{"formula": "platinum silicide Pt4Si", "sg": "I4/m", "xc": "DFT (LDA)", "density of states within about 0.2 eV of the Fermi level [states/eV per atom]": 0.830}
{"formula": "BaCuInSn2", "sg": "Imm2", "case": "on the lattice of BaPtInSn2", "xc": "DFT-r2SCAN", "computed band gap [eV]": 0.00}
{"formula": "La2Ni3Ga intermetallic", "sg": "P-6m2", "xc": "DFT-PBEsol", "resistivity times mean free path, ρλ (along c) [10⁻¹⁶ Ω m²]": 29.56}
{"formula": "gallium scandium aluminum nitride Ga2Sc2AlN5", "sg": "R3m", "case": "at 3 GPa", "xc": "GW (G0W0 from HSE06)", "computed smallest direct gap [eV]": 2.788}